LAK predicts that C6H10Br2N2Pt in P21/c (at 4 GPa) has a calculated band gap of 2.60 eV.